Computed values

We ran hybrid DFT (HSE06) on a regular As-As bond with added 2 H near the interface of Al2O3 on As-terminated GaAs(001) (1.0 Å into the GaAs from interface 1, the upper As-terminated (001) face of GaAs against Al2O3) (remark: one site in one model; one charge is only metastable; this method missed its lab check) and found that its transition level above valence band of GaAs (+1/0) is -0.41 eV.
We ran TASK on V_O near the HfO₂/GaAs(110) interface (0.8 Å into the amorphous HfO2 from interface 1, the upper (110) face of GaAs against HfO2, at a site bonded to 1 Ga + 2 Hf) (remark: one site in one model; the glass itself may hold the carrier; not converged with the cell's size; the same calculation in HSE06 missed its lab check) and found that its transition level above valence band of GaAs (0/-2) is 1.05 eV.